- In$_2$CoNiSn$_2$ (R3m, No. 160), (11-20) plane strained biaxially by -0.8%: PET-MAD-S 1.6 (machine-learned potential) strain energy 1.455 meV atom⁻¹, average in-plane stress (σ$_{xx}$ + σ$_{yy}$)/2 (tensile > 0) -1.481 GPa
- Ge13SiC2 (Cm), -1% uniaxial strain along [001]: HISS strain energy 1.087 meV atom⁻¹, uniaxial stress σ (positive in tension) -1.511 GPa
- Pb4SbAsBr2 (I-4m2), +4.5% biaxial strain in the (001) plane, other dimensions held: MS0 strain energy 34.91 meV atom⁻¹, average in-plane stress (σ$_{xx}$ + σ$_{yy}$)/2 (tensile > 0) 3.466 GPa
- C5FeO5 (C2/c), -1% biaxial strain in the (001) plane: r2SCAN+D3(BJ) strain energy 0.150 meV atom⁻¹, average in-plane stress (σ$_{xx}$ + σ$_{yy}$)/2 (tensile > 0) -0.166 GPa